{"formula": "BaCa₂Sr₃F₆", "sg": "C2/m", "xc": "DFT-HSE06", "electronic density of states near the Fermi level (within about 0.4 eV) [states/eV per atom]": 0.345, "energy relative to the composition-weighted average of BaSrF₂ and CaSrF₂ in their R3̄m forms [meV per atom]": 13.12}
{"formula": "FeCoNiPt", "sg": "Pmmm", "xc": "HSE12s", "electronic density of states near the Fermi level (within about 0.4 eV) [states/eV per atom]": 0.272, "near-EF spin polarization [%]": -31.16, "maximum local spin moment [μB]": 3.652}
{"formula": "In2GaBSb3P", "sg": "Pmm2", "xc": "PBEsol+D3", "electronic density of states near the Fermi level (within about 0.4 eV) [states/eV per atom]": 0.071}
{"formula": "Sn5PbC4Ge2", "sg": "P1", "xc": "DFT (LDA)", "electronic density of states near the Fermi level (within about 0.4 eV) [states/eV per atom]": 0.073, "energy relative to the composition-weighted average of Pb₃C₂Ge and Sn₃C₂Ge in their Imm2 forms [meV per atom]": 2.847}
{"formula": "V₂TiMoS₈", "sg": "Pmm2", "xc": "rVV10", "electronic density of states near the Fermi level (within about 0.4 eV) [states/eV per atom]": 0.516, "near-EF spin polarization [%]": 18.00, "GH [GPa]": 25.38, "Young's modulus E in the Hill approximation [GPa]": 65.55, "maximum local spin moment [μB]": 0.779, "Hill-averaged Poisson ratio": 0.292}
{"formula": "Sn₃Ge₄", "sg": "R3̄m", "xc": "DFT (LDA)", "electronic density of states near the Fermi level (within about 0.4 eV) [states/eV per atom]": 0.075}
{"formula": "Hf3TiZn4", "sg": "Im-3m", "xc": "DFT (LDA)", "electronic density of states near the Fermi level (within about 0.4 eV) [states/eV per atom]": 0.566}
{"formula": "Hf₂TiZr₆Ag₃", "sg": "Cmmm", "case": "+3% biaxial strain in the (001) plane, other dimensions held", "xc": "MS-PBEl", "electronic density of states near the Fermi level (within about 0.4 eV) [states/eV per atom]": 0.930}
{"formula": "Ta₃S₂", "sg": "I4/mmm", "xc": "vdW-DF2", "electronic density of states near the Fermi level (within about 0.4 eV) [states/eV per atom]": 0.573}
{"formula": "Mo₂RuIr₅Al₄", "sg": "I4/mmm", "case": "-1.6% uniaxial strain along [100]", "xc": "DFT-HSE06", "electronic density of states near the Fermi level (within about 0.4 eV) [states/eV per atom]": 0.206, "strain energy Es [meV per atom]": 4.379, "uniaxial stress (+ tensile, − compressive) [GPa]": -6.411}
{"formula": "VCoAs", "sg": "P4/nmm", "xc": "PBEsol+SOC", "electronic density of states near the Fermi level (within about 0.4 eV) [states/eV per atom]": 1.087}
{"formula": "BaSrLaCa₃", "sg": "I4/mmm", "xc": "DFT-r2SCAN", "electronic density of states near the Fermi level (within about 0.4 eV) [states/eV per atom]": 1.453, "ω_max(Γ) of the simulation cell [cm-1]": 146.3, "energy relative to the composition-weighted average of BaSr₂Ca₃ and BaLa₂Ca₃ in their P4/mmm forms [meV per atom]": 25.53}
{"formula": "TiRhCo₂", "sg": "P4/mmm", "xc": "DFT (LDA)", "electronic density of states near the Fermi level (within about 0.4 eV) [states/eV per atom]": 1.334}
{"formula": "Sc₄BiAs₂Te", "sg": "Cmmm", "xc": "MS1", "electronic density of states near the Fermi level (within about 0.4 eV) [states/eV per atom]": 0.299, "energy relative to the composition-weighted average of Sc₄Bi₃Te and Sc₄As₃Te in their Cmmm forms [meV per atom]": 83.91}
{"formula": "LaW₂Ge₂C", "sg": "P4/mmm", "xc": "DFT-PBEsol", "electronic density of states near the Fermi level (within about 0.4 eV) [states/eV per atom]": 0.465, "ω_max(Γ) of the simulation cell [cm-1]": 736.5}
{"formula": "CdTa₃B₈", "sg": "P6/mmm", "xc": "rev-vdW-DF2", "electronic density of states near the Fermi level (within about 0.4 eV) [states/eV per atom]": 0.266}
{"formula": "In₂Ga₄AsN₃Sb₂", "sg": "P1", "xc": "DFT-PBEsol", "remark": "doubtful: it relaxed to a cell whose proportions differ from the given one's by over 8%", "electronic density of states near the Fermi level (within about 0.4 eV) [states/eV per atom]": 0.151, "energy relative to the composition-weighted average of InGa₂As₂Sb and InGa₂N₂Sb in their Cm forms [meV per atom]": 21.69}
{"formula": "LaScCo₄Ni₂C₂", "sg": "I4/mmm", "xc": "DFT-PBEsol", "electronic density of states near the Fermi level (within about 0.4 eV) [states/eV per atom]": 0.698, "GH [GPa]": 32.90, "Young's modulus E in the Hill approximation [GPa]": 93.58, "ω_max(Γ) of the simulation cell [cm-1]": 664.5, "Hill-averaged Poisson ratio": 0.422}
{"formula": "Zr3N", "sg": "P6322", "xc": "DFT (LDA)", "electronic density of states near the Fermi level (within about 0.4 eV) [states/eV per atom]": 0.767}
{"formula": "ScCu₂Si₂", "sg": "Fmmm", "xc": "DFT-HSE06", "electronic density of states near the Fermi level (within about 0.4 eV) [states/eV per atom]": 0.185, "ω_max(Γ) of the simulation cell [cm-1]": 513.9}
{"formula": "In4BiN3", "sg": "P-43m", "xc": "DFT-HSE06", "electronic density of states near the Fermi level (within about 0.4 eV) [states/eV per atom]": 0.315}
{"formula": "YRhNiIn", "sg": "Imm2", "xc": "DFT (LDA)", "electronic density of states near the Fermi level (within about 0.4 eV) [states/eV per atom]": 0.690}
{"formula": "V₂Se₅", "sg": "P2₁/m", "xc": "TASK", "electronic density of states near the Fermi level (within about 0.4 eV) [states/eV per atom]": 0.360, "near-EF spin polarization [%]": 47.20, "maximum local spin moment [μB]": 1.777}
{"formula": "Mg₃Cu₃S₄Te₂", "sg": "P3m1", "xc": "DFT-r2SCAN", "electronic density of states near the Fermi level (within about 0.4 eV) [states/eV per atom]": 0.576}
{"formula": "Y₄Ir₂AgAuC₂", "sg": "I4/mmm", "xc": "DFT-HSE06", "electronic density of states near the Fermi level (within about 0.4 eV) [states/eV per atom]": 0.260, "GH [GPa]": 66.51, "Young's modulus E in the Hill approximation [GPa]": 169.7, "ω_max(Γ) of the simulation cell [cm-1]": 986.1, "Hill-averaged Poisson ratio": 0.276, "speed of sound (longitudinal, polycrystalline) [km s⁻¹]": 4.826}
{"formula": "Nb₁₀SnPb", "sg": "C2/m", "case": "-2.25% uniaxial strain along [100], other dimensions held", "xc": "DFT-HSE06", "electronic density of states near the Fermi level (within about 0.4 eV) [states/eV per atom]": 0.621, "strain energy Es [meV per atom]": 7.122, "uniaxial stress (+ tensile, − compressive) [GPa]": -5.545}
{"formula": "W₃S₈O", "sg": "Cmmm", "xc": "DFT-PBEsol", "electronic density of states near the Fermi level (within about 0.4 eV) [states/eV per atom]": 0.501, "GH [GPa]": 44.37, "Young's modulus E in the Hill approximation [GPa]": 112.8, "ω_max(Γ) of the simulation cell [cm-1]": 522.9, "Hill-averaged Poisson ratio": 0.272, "speed of sound (longitudinal, polycrystalline) [km s⁻¹]": 5.686}
{"formula": "Nb10FeCo", "sg": "I4/mmm", "xc": "HSEsol", "electronic density of states near the Fermi level (within about 0.4 eV) [states/eV per atom]": 0.827, "near-EF spin polarization [%]": 11.18, "maximum local spin moment [μB]": 2.784, "energy relative to the composition-weighted average of Nb₅Fe and Nb₅Co in their P4/mmm forms [meV per atom]": -78.39}
{"formula": "HfZrTi₂Ge₂Si₆", "sg": "C2", "xc": "DFT-PBEsol", "electronic density of states near the Fermi level (within about 0.4 eV) [states/eV per atom]": 0.349, "GH [GPa]": 106.0, "Young's modulus E in the Hill approximation [GPa]": 254.2, "ω_max(Γ) of the simulation cell [cm-1]": 394.1, "energy relative to the composition-weighted average of HfTiGeSi₃ and ZrTiGeSi₃ in their C2 forms [meV per atom]": 0.059, "Hill-averaged Poisson ratio": 0.199}
{"formula": "Sn5GeC4", "sg": "Imm2", "xc": "DFT (LDA)", "electronic density of states near the Fermi level (within about 0.4 eV) [states/eV per atom]": 0.084}
{"formula": "stannite Cu₂ZnGeSe₄", "sg": "I4̄2m", "xc": "vdW-DF-cx", "electronic density of states near the Fermi level (within about 0.4 eV) [states/eV per atom]": 0.120}
{"formula": "WVMo₂S₈", "sg": "P6̄m2", "case": "on the lattice of WHfMo2S8", "xc": "HSE06+D3(BJ)", "electronic density of states near the Fermi level (within about 0.4 eV) [states/eV per atom]": 0.040, "near-EF spin polarization [%]": 33.34, "maximum local spin moment [μB]": 1.101}